Computed values

amorphous Pd₇₈Cu₆Si₁₆ with one added Hg atom, largest interstitial voids as initial sites, relaxed, arithmetic mean over sites
functional: DFT (r2SCAN)
remark: not checked against measurements; a learned potential made the glass
dissolution energy relative to bulk Hg: 0.38 eV
E_sol at the TS of the minimum-barrier hop (vs. bulk Hg): 1.09 eV

carbon-doped oxide (SiCOH) with two CH3 for every three Si (amorphous Si₂₇C₁₈O₄₅H₅₄ model), one H2O molecule, at the bottleneck in one periodic cell, closest contact 2.23 Å between H of the gas and H of the glass, opening centred 2.19 Å from the nearest atom of the undisturbed structure
functional: r²SCAN+rVV10
remark: not checked against measurements; the glass is a bond-switching model; a lower path may be missing; the top is approximate, as no saddle converged
E_TS − E_gas for permeation (TS: highest point of the easiest path through the glass, gas: free-gas reference state): -0.22 eV
percolation barrier for diffusion through the glass, measured from the deepest site: 0.29 eV
zero-point energy (ZPE) correction to the energy barrier for permeation: 0.03 eV

overall reaction IrF₆ (g) + 3H₂ (g) → Ir (s) + 6HF (g)
functional: r²SCAN+rVV10//rev-vdW-DF2
remark: this method missed its lab check, putting depositions too far uphill
ΔE_rxn (electronic): -5.90 eV
free energy of reaction, ΔG_r, at 200 °C and a partial pressure of 1 bar for each gas: -7.11 eV
free energy of reaction, ΔG_r, at 300 °C and a partial pressure of 1 bar for each gas: -7.44 eV
free energy of reaction, ΔG_r, at 400 °C and a partial pressure of 1 bar for each gas: -7.76 eV

free-standing α-Al₂O₃(0001) slab (corundum, R3̄c) with 8 cation layers, reference cell for hkl: 4.8 × 4.8 × 13.0 Å, adsorbate loading per face: 1 HF per 20 Å²
functional: LDA on r²SCAN+rVV10 geometries
remark: not checked against measurements
surface energy (mean of both faces, relative to the crystal and free HF at 0 K): 0.20 J/m^2
ΔE vs. bulk α phase (R3̄c) + free HF at 0 K: 29.9 meV per cation
reaction energy per HF taken up by the bare film (negative if exothermic): -2.232 eV

HgI₂ (solid), molecular crystal, space group Cmc21, 2 formula units per primitive cell
functional: rev-vdW-DF2
remark: this method missed its lab check on differences between like compounds; this functional's sublimation energies depend on the pseudopotentials
static sublimation energy without vibrational contributions: 87.0 kJ mol⁻¹
sublimation enthalpy ΔH_sub at 298 K: 83.3 kJ mol⁻¹
static sublimation energy without molecular relaxation: 95.6 kJ mol⁻¹
energy change on relaxing an isolated molecule from its crystal geometry: -8.6 kJ mol⁻¹

gaseous MoI⁻, septet, anion of: molybdenum monoiodide
functional: r²SCAN-D4//ωB97X-D3(BJ)
remark: the quintet is spin-contaminated, so the true gap may differ much
septet → quintet electronic energy change ΔE_el: 0.64 eV

Si(NH₂)₃-NHSiF₃ + H2O reaction in aqueous solution (Si–N cleavage, silicon nitride cluster model), 3 additional explicit water molecules, pure water, associative mechanism
functional: r²SCAN-D4/SMD//B3LYP-D4
remark: this method missed its lab check; the change with temperature is unreliable; probably overstates the barrier, as another protonated group would leave first; ωB97M-V's Si-N barriers are far below those from measured etch rates
log10 of the Eyring rate constant per bond (s⁻¹) in pure water at 80 °C: -0.9
log10 of the Eyring rate constant per bond (s⁻¹) in pure water at 160 °C: 1.4

Cu (Fm3̄m)
functional: hybrid DFT (HSE06)
remark: not checked against measurements
A_FS (sum of spin-up and spin-down): 46.4 Å⁻²
average carrier speed at the Fermi level: 14.7 ×10⁵ m/s
density of states at the Fermi level: 0.224 states/(eV atom)

two-Hf-backed O dangling-bond trap near the amorphous HfO₂/single-layer MoS₂ interface, 1.2 angstroms inside the HfO₂ (amorphous) from interface 1
functional: HSE06+D3(BJ)
remark: one site in one model; this method missed its lab check
a_iso (17O, atom with the most spin, q = 0): -42.3 MHz

the reactant complex of the gas-phase ligand exchange AlCl3 + Zn(C2H5)2 → Al(C2H5)Cl2 + Zn(C2H5)Cl, singlet
functional: r²SCAN-D4//ωB97X-D3(BJ)
remark: not checked against measurements
enthalpy relative to the separated reactants at 298 K: -45.5 kJ mol⁻¹

a-InGaZnO₄ (cooling rate 3 K/ps), In atom (bonded to 5 O; 2.72 Å from the defect) at an O vacancy (charge 0; the missing O was bonded to 3 In and 1 Zn; nearest metals In at 1.4 Å, In at 2.0 Å, In at 2.7 Å, Zn at 2.7 Å and Ga at 3.1 Å)
functional: DFT (r2SCAN)
remark: not checked against measurements; a learned potential made the glass; it may ionize in a larger cell; with the core hole its sign may differ
In 1s BE shift (initial state only) vs. mean In BE of the defect-free film: 0.17 eV
initial-state contribution to the In 1s binding energy shift, referenced to the same atom with no defect present: 0.19 eV

(0001) face of beta-Si₃N₄ bearing 6.0 NH₂ and 6.0 NH species per square nanometre, F atom (in F2Si; bonded to Si; one of 2 alike) of reacted SiF2 (turned into F2H2NSi (with NH2 from the slab, on Si)), coverage 0.67 × 10¹⁴ cm⁻²
functional: PBEsol ΔSCF on r²SCAN+rVV10 geometries
remark: its lab check passed, but had no case like this; other products may be lower
F 1s core-level binding energy (CLBE, from the surface's pre-adsorption vacuum level, aligned to one measured peak): 690.14 eV

the gas-phase reaction CH3C(NH)NH2 → NH2CNH + CH3
functional: rev-vdW-DF2//PBE0-D3(BJ)
remark: not checked against measurements
ΔH_r(T = 298 K): 361.9 kJ mol⁻¹

amorphous Ta₂N with one added Mo atom, largest interstitial voids as initial sites, relaxed, arithmetic mean over sites
functional: PBEsol on r²SCAN geometries
remark: not checked against measurements; a learned potential made the glass
dissolution energy relative to bulk Mo: 0.37 eV

cleavage of the Ta(SH)–SH bond in gas-phase Ta(SH)₂
functional: B2GP-PLYP-D3(BJ)//ωB97X-D3(BJ)
remark: not checked against measurements; a ground state's spin is unsure; spin-contaminated
0 K bond dissociation energy: 4.05 eV

a-Ga-Zn-O (cation ratio Ga:Zn = 1:2), Ga atom (bonded to 4 O; 3.92 Å from the defect) at an O vacancy (charge +2; the missing O was bonded to 4 Zn; nearest metals Zn at 2.1 Å, Zn at 2.4 Å, Zn at 2.5 Å, Zn at 2.9 Å and Ga at 3.0 Å)
functional: LAK on r²SCAN geometries
remark: such values missed their lab check; a learned potential made the glass; includes a lasting rearrangement of the glass
⁷¹Ga QCC (C_Q): 22.2 MHz

third transition state of NH₃ attack on the silicon nitride model cluster Si(NH₂)₂F-NHSiH₃ in aqueous solution (Si–N cleavage pathway), 3 further explicit waters, etchant at 1 mol/L, associative path; at this point: Si-N forms
functional: B3LYP-D4/C-PCM
Si–N distance to the leaving group: 1.758 Å
imaginary-mode frequency ν_i (magnitude): 109 1/cm
interatomic distance r(Si-N) for the developing bond: 2.715 Å
bond angle between the attacking and departing groups: 79 deg

hexagonal La₂O₃ (P3̄m1), Moᵢ
functional: hybrid DFT (HSE06)
remark: a lower state may be missing; less sure for a partly filled d or f shell; r2SCAN misplaces the host's 4f levels; an unsure finite-size correction; the host's gap may be too narrow; this method missed its lab check
transition level (+6/+4) above E_v: 1.68 eV
transition level (+6/+4) below E_c: 3.59 eV

lanthanum-doped Hf₀.₅Zr₀.₅O₂, monoclinic P21/c polymorph, 12.5% cation-site substitution, 3.12% of O sites vacant as compensation, coherent with the (111) plane of the polar phase at +2% biaxial strain, in its own most stable orientation, one SQS supercell (Hf₁₄Zr₁₄La₄O₆₂)
functional: DFT (LDA)
remark: not checked against measurements
mean strain-clamped static permittivity, electronic plus ionic: 20.9
static ε^S_33 in the film frame, long axis at ~55° and twofold axis at ~55° to the film normal, normal within the obtuse monoclinic angle: 20.8
mean optical dielectric constant: 5.19
minimum principal value of the static relative permittivity tensor at fixed strain: 18.7
median principal value of the static relative permittivity tensor, constant strain: 21.5
largest principal static dielectric constant at fixed strain: 22.5

rutile GeO₂, N_O, charge -1, atom: O with 3 Ge at 1.85 to 1.91 Å, 2.5 Å from the defect
functional: r²SCAN ΔSCF
remark: such values missed their lab check
O 1s core-level binding energy shift from the defect-free crystal: -0.74 eV
initial-state component of the oxygen 1s XPS chemical shift, referenced to the defect-free host: -0.71 eV
final-state contribution to the O 1s core-level shift relative to the perfect crystal: -0.03 eV

amorphous In-Ga-Zn oxide (In:Ga:Zn = 1:4:1), O atom (bonded to 2 In and 2 Ga; to 1 In and 2 Ga without the defect; 2.21 Å from the defect) at an O vacancy (charge 0; the missing O was bonded to 1 In and 2 Ga; nearest metals Ga at 1.3 Å, Ga at 1.6 Å, In at 2.2 Å, In at 3.4 Å and Ga at 3.4 Å)
functional: DFT (r2SCAN)
remark: not checked against measurements; a learned potential made the glass; with the core hole its sign may differ
O 1s BE shift (initial state only) vs. mean O BE of the defect-free film: 0.30 eV
initial-state contribution to the O 1s binding energy shift, referenced to the same atom with no defect present: 0.26 eV

IrSi (Pnma), isolated 0.63 nm thick (001) slab, 8-atomic-layer slab, both surfaces Si-terminated, unrelaxed spacing of 0.89 Å to the subsurface Ir layer, T = 300 K, transport along [010]
functional: PBEsol on rescaled r²SCAN geometries
remark: not checked against measurements
ballistic electrical conductance per unit width with a rigid -0.2 eV shift of the Fermi level: 5.66 G₀/nm
ballistic electrical conductance per unit width with a rigid -0.1 eV shift of the Fermi level: 3.88 G₀/nm
ballistic electrical conductance per unit width with a rigid +0.1 eV shift of the Fermi level: 5.26 G₀/nm
ballistic electrical conductance per unit width with a rigid +0.2 eV shift of the Fermi level: 5.78 G₀/nm

bare Ru(0001) surface, reaction Ru(tmm)(CO)3 → C7H5O3Ru* + H* (by C-H scission; Ru(tmm)(CO)3 = tricarbonyl(trimethylenemethane)ruthenium) at a full inhibitor layer of N,N-dimethylaniline (bound by PhNMe2 → C8H10N* + ½ H2; 1.9 per nm²), slab cell with a surface area of 1.57 nm²
functional: r²SCAN+rVV10
remark: not checked against measurements; the inhibitors move aside, over an unknown barrier
ΔE_TS (vs. separated reactants): 1.13 eV
surface reaction barrier starting from the adsorbed state: 1.74 eV
change in transition-state energy due to the inhibitor (inhibited − uninhibited, most favorable site on each): 4.76 eV
reaction energy from the separated reactants to the adsorbed products: 0.63 eV

polar orthorhombic HfO₂ (space group 29) with cation-site Ca at 6.25% and compensating O vacancies on 3.12% of the O sublattice, (111)-oriented film, ε = -2% (biaxial), one Hf₃₀Ca₂O₆₂ special quasirandom structure, monodomain, x1 along the long cell axis, x3 along P referenced to fluorite
functional: DFT (r2SCAN)
remark: not checked against measurements
piezoelectric tensor component e33: -1.39 C/m2
piezoelectric tensor component e31: -1.01 C/m2
piezoelectric tensor component e32: -1.54 C/m2
piezoelectric tensor component e15: -0.22 C/m2
piezoelectric tensor component e24: 0.56 C/m2